First-principles data

## CaCl2(010) (Pnnm) on BN(0001) (P63/mmc)
r2SCAN+rVV10 results
work of interfacial separation: 0.165 J/m²
shortest distance across the interface: 3.38 Å
interfacial dipole energy: 0.249 eV

## film of CaHCl(001) (P4/nmm) on CuInS2(110) (I-42d)
r2SCAN+rVV10 with HSE06 band edges results
valence-band edge of CaHCl above that of CuInS2: -1.76 eV
conduction-band edge of CaHCl above that of CuInS2: 1.97 eV

## P63/mmc MoS2(0001) on P4/nmm CaHCl(001)
r2SCAN+rVV10 results
work of interfacial separation: 0.238 J/m²
shortest distance across the interface: 3.44 Å
interfacial dipole energy: 0.0478 eV

## interface between TaGe2 and Ge(110)
r2SCAN with HSE06 band edges results
φBn: 0.549 eV
φBp: 0.104 eV

## Fm-3m ZrO2(110) on Fd-3m C(110)
r2SCAN+rVV10 with HSE06 band edges results
valence-band edge of ZrO2 above that of C: -3.09 eV
conduction-band edge of ZrO2 above that of C: -3.40 eV

## film of GaAs(110) (F-43m) on ZrMo2O8(001) (C2/c)
r2SCAN+rVV10 with HSE06 band edges results
valence-band edge of GaAs above that of ZrMo2O8: 4.02 eV
conduction-band edge of GaAs above that of ZrMo2O8: 0.993 eV

## IrAs3(110) (Im-3) on BaF2(110) (Fm-3m)
r2SCAN+rVV10 results
work of interfacial separation: 0.612 J/m²
shortest distance across the interface: 2.19 Å
interfacial dipole energy: 1.88 eV

## I4/mmm Ba2PbO4(110) on I-42d CuInSe2(103)
r2SCAN+rVV10 with HSE06 band edges results
valence-band edge of Ba2PbO4 above that of CuInSe2: -0.931 eV
conduction-band edge of Ba2PbO4 above that of CuInSe2: 0.737 eV

## Nb3Os electrode on a-ZrO2
r2SCAN results
remark: a learned potential made the glass
metal work function after separation from the dielectric: 3.84 eV
unrelaxed work of separation: 3.42 J/m²

## film of TiO2(101) (P42/mnm) on MoS2(0001) (R3m)
r2SCAN+rVV10 with HSE06 band edges results
valence-band edge of TiO2 above that of MoS2: -1.56 eV
conduction-band edge of TiO2 above that of MoS2: 0.400 eV

## Sn3Pt on amorphous Al2O3
r2SCAN results
remark: a learned potential made the glass
metal work function after separation from the dielectric: 4.27 eV
unrelaxed work of separation: 0.393 J/m²

## PbZrO3(001) (Pbam) on Ga4GeO8(001) (C2/m)
r2SCAN+rVV10 results
work of interfacial separation: 2.14 J/m²
shortest distance across the interface: 1.95 Å
interfacial dipole energy: -2.65 eV

## Aea2 Si2CN4(100) on F-43m SiC(110)
r2SCAN+rVV10 with HSE06 band edges results
valence-band edge of Si2CN4 above that of SiC: -0.692 eV
conduction-band edge of Si2CN4 above that of SiC: 2.85 eV

## BaGeF6(10-10) (R-3m) on Bi12GeO20(100) (I23)
r2SCAN+rVV10 results
work of interfacial separation: 0.423 J/m²
shortest distance across the interface: 2.63 Å
interfacial dipole energy: 0.200 eV

## Imm2 Cu2GeTe3(010) on Im-3m W(100), fit 2
r2SCAN+rVV10 results
work of interfacial separation: 3.15 J/m²
shortest distance across the interface: 2.57 Å
Φ(Cu2GeTe3) − Φ(W): 0.309 eV

## LaLuO3(001) (Pnma) on NaYS2(10-14) (R-3m)
r2SCAN+rVV10 results
work of interfacial separation: 0.844 J/m²
shortest distance across the interface: 2.20 Å
interfacial dipole energy: -0.369 eV